interstitial C at the Σ5 (210)[001] symmetric tilt grain boundary in L12 Al3Sc, one solute atom per 1.12 nm² / RPBE (remark: not checked against measurements) / ground-state-site segregation energy from an interstitial site in bulk Al3Sc (negative if energetically favourable): -0.34 eV